We ran PBEsol on RbMgIrCl6 [P312] (remark: without LO-TO splitting) and found that its top optical phonon is 329 cm-1.
When Ti3Zn2Ga [Cmmm] is calculated with PBEsol (remark: without LO-TO splitting), the top optical phonon is 276 cm-1.